Simulation summary

Sc2RhSi2 (C2/m, no. 12)
functional: r2SCAN
interband part of Im ε(ω) at a photon energy of 0.5 eV: 47
interband part of Im ε(ω) at a photon energy of 0.75 eV: 33
interband part of Im ε(ω) at a photon energy of 1 eV: 24
interband part of Im ε(ω) at a photon energy of 1.25 eV: 23
interband part of Im ε(ω) at a photon energy of 1.5 eV: 22
interband part of Im ε(ω) at a photon energy of 2 eV: 16

Sc8CoGa3 (P6_3mc, no. 186)
functional: r2SCAN
interband part of Im ε(ω) at a photon energy of 0.5 eV: 51
interband part of Im ε(ω) at a photon energy of 0.75 eV: 33
interband part of Im ε(ω) at a photon energy of 1 eV: 33
interband part of Im ε(ω) at a photon energy of 1.25 eV: 35
interband part of Im ε(ω) at a photon energy of 1.5 eV: 31
interband part of Im ε(ω) at a photon energy of 2 eV: 21

BaCaMg2Sn2 (P-3m1)
functional: r2SCAN
interband part of Im ε(ω) at a photon energy of 0.5 eV: 1.6
interband part of Im ε(ω) at a photon energy of 0.75 eV: 3.7
interband part of Im ε(ω) at a photon energy of 1 eV: 5.3
interband part of Im ε(ω) at a photon energy of 1.25 eV: 10
interband part of Im ε(ω) at a photon energy of 1.5 eV: 16
interband part of Im ε(ω) at a photon energy of 2 eV: 21

La4Rh3Pt (Pmm2, no. 25)
functional: r2SCAN
interband part of Im ε(ω) at a photon energy of 3 eV: 15
interband part of Im ε(ω) at a photon energy of 5 eV: 8.8

LaCuPF (P4/nmm, no. 129)
functional: r2SCAN
interband part of Im ε(ω) at a photon energy of 3 eV: 15
interband part of Im ε(ω) at a photon energy of 5 eV: 5.7

CoNi2 (I4_1/amd, no. 141)
functional: r2SCAN
interband part of Im ε(ω) at a photon energy of 0.5 eV: 82
interband part of Im ε(ω) at a photon energy of 0.75 eV: 52
interband part of Im ε(ω) at a photon energy of 1 eV: 37
interband part of Im ε(ω) at a photon energy of 1.25 eV: 30
interband part of Im ε(ω) at a photon energy of 1.5 eV: 27
interband part of Im ε(ω) at a photon energy of 2 eV: 23

AlGe (Cmc2_1, no. 36)
functional: r2SCAN
interband part of Im ε(ω) at a photon energy of 0.5 eV: 6.9
interband part of Im ε(ω) at a photon energy of 0.75 eV: 3.9
interband part of Im ε(ω) at a photon energy of 1 eV: 2.8
interband part of Im ε(ω) at a photon energy of 1.25 eV: 1.7
interband part of Im ε(ω) at a photon energy of 1.5 eV: 3.9
interband part of Im ε(ω) at a photon energy of 2 eV: 9.0

Y12Ni5In (Immm, no. 71)
functional: r2SCAN
interband part of Im ε(ω) at a photon energy of 0.5 eV: 58
interband part of Im ε(ω) at a photon energy of 0.75 eV: 42
interband part of Im ε(ω) at a photon energy of 1 eV: 38
interband part of Im ε(ω) at a photon energy of 1.25 eV: 30
interband part of Im ε(ω) at a photon energy of 1.5 eV: 26
interband part of Im ε(ω) at a photon energy of 2 eV: 17

TaNbPd (I4mm, no. 107)
functional: r2SCAN
interband part of Im ε(ω) at a photon energy of 0.5 eV: 39
interband part of Im ε(ω) at a photon energy of 0.75 eV: 41
interband part of Im ε(ω) at a photon energy of 1 eV: 47
interband part of Im ε(ω) at a photon energy of 1.25 eV: 48
interband part of Im ε(ω) at a photon energy of 1.5 eV: 37
interband part of Im ε(ω) at a photon energy of 2 eV: 28

Mg3Pd3Au2 (Pmmm, no. 47)
functional: r2SCAN
interband part of Im ε(ω) at a photon energy of 0.5 eV: 54
interband part of Im ε(ω) at a photon energy of 0.75 eV: 35
interband part of Im ε(ω) at a photon energy of 1 eV: 36
interband part of Im ε(ω) at a photon energy of 1.25 eV: 35
interband part of Im ε(ω) at a photon energy of 1.5 eV: 28
interband part of Im ε(ω) at a photon energy of 2 eV: 14

MgPt4Zn8 (I4/mmm)
functional: r2SCAN
interband part of Im ε(ω) at a photon energy of 0.5 eV: 75
interband part of Im ε(ω) at a photon energy of 0.75 eV: 28
interband part of Im ε(ω) at a photon energy of 1 eV: 17
interband part of Im ε(ω) at a photon energy of 1.25 eV: 12
interband part of Im ε(ω) at a photon energy of 1.5 eV: 8.4
interband part of Im ε(ω) at a photon energy of 2 eV: 7.5

Sr2CaRh4Sn3 (P-4m2, no. 115)
functional: r2SCAN
interband part of Im ε(ω) at a photon energy of 3 eV: 9.2
interband part of Im ε(ω) at a photon energy of 5 eV: 4.2

PmPo (Fm-3m, no. 225)
functional: r2SCAN+rVV10
interband part of Im ε(ω) at a photon energy of 3 eV: 4.8
interband part of Im ε(ω) at a photon energy of 5 eV: 10

SrCa2Pt7B2 (R-3m)
functional: r2SCAN
interband part of Im ε(ω) at a photon energy of 0.5 eV: 51
interband part of Im ε(ω) at a photon energy of 0.75 eV: 45
interband part of Im ε(ω) at a photon energy of 1 eV: 48
interband part of Im ε(ω) at a photon energy of 1.25 eV: 45
interband part of Im ε(ω) at a photon energy of 1.5 eV: 34
interband part of Im ε(ω) at a photon energy of 2 eV: 17

Ni6PtSb (Fm-3m)
functional: r2SCAN
interband part of Im ε(ω) at a photon energy of 0.5 eV: 110
interband part of Im ε(ω) at a photon energy of 0.75 eV: 63
interband part of Im ε(ω) at a photon energy of 1 eV: 60
interband part of Im ε(ω) at a photon energy of 1.25 eV: 56
interband part of Im ε(ω) at a photon energy of 1.5 eV: 36
interband part of Im ε(ω) at a photon energy of 2 eV: 18

Mg2Ni5GeB2 (P4/mbm, no. 127)
functional: r2SCAN
interband part of Im ε(ω) at a photon energy of 3 eV: 8.8
interband part of Im ε(ω) at a photon energy of 5 eV: 9.8

Sr2Zn4Sn3Ge (P-4m2)
functional: r2SCAN
interband part of Im ε(ω) at a photon energy of 3 eV: 21
interband part of Im ε(ω) at a photon energy of 5 eV: 5.1

Ba2Pt5Ag5 (Pmmm)
functional: r2SCAN
interband part of Im ε(ω) at a photon energy of 3 eV: 11
interband part of Im ε(ω) at a photon energy of 5 eV: 4.6

Ba2Pd3Sn4Ge (P-4m2)
functional: r2SCAN
interband part of Im ε(ω) at a photon energy of 0.5 eV: 72
interband part of Im ε(ω) at a photon energy of 0.75 eV: 47
interband part of Im ε(ω) at a photon energy of 1 eV: 44
interband part of Im ε(ω) at a photon energy of 1.25 eV: 31
interband part of Im ε(ω) at a photon energy of 1.5 eV: 19
interband part of Im ε(ω) at a photon energy of 2 eV: 12

V6Ga2Al (P-1, no. 2)
functional: r2SCAN
interband part of Im ε(ω) at a photon energy of 3 eV: 22
interband part of Im ε(ω) at a photon energy of 5 eV: 8.7

ScVB3 (Cmcm, no. 63)
functional: r2SCAN
interband part of Im ε(ω) at a photon energy of 0.5 eV: 40
interband part of Im ε(ω) at a photon energy of 0.75 eV: 21
interband part of Im ε(ω) at a photon energy of 1 eV: 18
interband part of Im ε(ω) at a photon energy of 1.25 eV: 18
interband part of Im ε(ω) at a photon energy of 1.5 eV: 18
interband part of Im ε(ω) at a photon energy of 2 eV: 19

Ca3Ge2Si2 (C2/m)
functional: r2SCAN
interband part of Im ε(ω) at a photon energy of 3 eV: 15
interband part of Im ε(ω) at a photon energy of 5 eV: 7.0

CaSn2Bi (P4/mmm, no. 123)
functional: r2SCAN+rVV10
interband part of Im ε(ω) at a photon energy of 3 eV: 8.0
interband part of Im ε(ω) at a photon energy of 5 eV: 5.2

Co2AuS4 (Fd-3m)
functional: r2SCAN
interband part of Im ε(ω) at a photon energy of 0.5 eV: 44
interband part of Im ε(ω) at a photon energy of 0.75 eV: 5.9
interband part of Im ε(ω) at a photon energy of 1 eV: 4.0
interband part of Im ε(ω) at a photon energy of 1.25 eV: 8.4
interband part of Im ε(ω) at a photon energy of 1.5 eV: 16
interband part of Im ε(ω) at a photon energy of 2 eV: 18

Cu2Au4Ge (Cmmm, no. 65)
functional: r2SCAN
interband part of Im ε(ω) at a photon energy of 0.5 eV: 82
interband part of Im ε(ω) at a photon energy of 0.75 eV: 70
interband part of Im ε(ω) at a photon energy of 1 eV: 45
interband part of Im ε(ω) at a photon energy of 1.25 eV: 27
interband part of Im ε(ω) at a photon energy of 1.5 eV: 23
interband part of Im ε(ω) at a photon energy of 2 eV: 16

Co3Ga (Immm, no. 71)
functional: r2SCAN
interband part of Im ε(ω) at a photon energy of 3 eV: 12
interband part of Im ε(ω) at a photon energy of 5 eV: 6.0

Mg2Pd2InGa (Pmc2_1, no. 26)
functional: r2SCAN
interband part of Im ε(ω) at a photon energy of 0.5 eV: 109
interband part of Im ε(ω) at a photon energy of 0.75 eV: 65
interband part of Im ε(ω) at a photon energy of 1 eV: 32
interband part of Im ε(ω) at a photon energy of 1.25 eV: 22
interband part of Im ε(ω) at a photon energy of 1.5 eV: 19
interband part of Im ε(ω) at a photon energy of 2 eV: 15

TaRh2Zn (Fm-3m, no. 225)
functional: r2SCAN
interband part of Im ε(ω) at a photon energy of 0.5 eV: 15
interband part of Im ε(ω) at a photon energy of 0.75 eV: 34
interband part of Im ε(ω) at a photon energy of 1 eV: 36
interband part of Im ε(ω) at a photon energy of 1.25 eV: 27
interband part of Im ε(ω) at a photon energy of 1.5 eV: 15
interband part of Im ε(ω) at a photon energy of 2 eV: 16

La2Rh4Sn3As (P-4m2)
functional: r2SCAN
interband part of Im ε(ω) at a photon energy of 0.5 eV: 60
interband part of Im ε(ω) at a photon energy of 0.75 eV: 49
interband part of Im ε(ω) at a photon energy of 1 eV: 35
interband part of Im ε(ω) at a photon energy of 1.25 eV: 25
interband part of Im ε(ω) at a photon energy of 1.5 eV: 19
interband part of Im ε(ω) at a photon energy of 2 eV: 15

ZrTiSnC (P-3m1)
functional: r2SCAN
interband part of Im ε(ω) at a photon energy of 3 eV: 15
interband part of Im ε(ω) at a photon energy of 5 eV: 13

Cu3Sn4 (R-3m)
functional: r2SCAN
interband part of Im ε(ω) at a photon energy of 3 eV: 8.7
interband part of Im ε(ω) at a photon energy of 5 eV: 5.7

NbAl (P4/mmm, no. 123)
functional: r2SCAN
interband part of Im ε(ω) at a photon energy of 0.5 eV: 74
interband part of Im ε(ω) at a photon energy of 0.75 eV: 44
interband part of Im ε(ω) at a photon energy of 1 eV: 31
interband part of Im ε(ω) at a photon energy of 1.25 eV: 24
interband part of Im ε(ω) at a photon energy of 1.5 eV: 21
interband part of Im ε(ω) at a photon energy of 2 eV: 17